Calculated properties

ωB97M-V//r²SCAN+rVV10 predicts that the reaction [C5H7O2]* + HfCpCl3 → Cl* + [C5H7O2]Hf(C5H5)Cl2* (HfCpCl3 = trichloro(cyclopentadienyl)hafnium) at a full inhibitor layer of acetylacetone (enol) (bound by Hacac + OH* → C5H7O2* + H2O; 3.3 per nm²) on amorphous HfO2 film surface with an areal OH density of 6.7/nm² (surface cell area 1.19 nm²) (remark: not checked against measurements; from a constrained structure, not a true saddle; one patch of a glass that a learned potential made; the true top may be higher) has a transition-state energy referenced to the reactants at infinite separation of 0.61 eV.

optB88-vdW//r²SCAN+rVV10 predicts that the reaction Hf(NMe2)4 → C8H23HfN4* + H* (by C-H scission; Hf(NMe2)4 = tetrakis(dimethylamido)hafnium) at a full inhibitor layer of pinacolborane (bound by HBpin → BC6H12O2* + ½ H2; 2.7 per nm²) on clean tungsten (110) surface (surface cell area 1.48 nm²) (remark: not checked against measurements) has a transition-state energy referenced to the reactants at infinite separation of 1.35 eV, an activation barrier relative to the adsorbed state of 2.32 eV and an inhibitor-induced shift in transition-state energy (inhibited minus uninhibited surface, each at its best site) of 4.27 eV.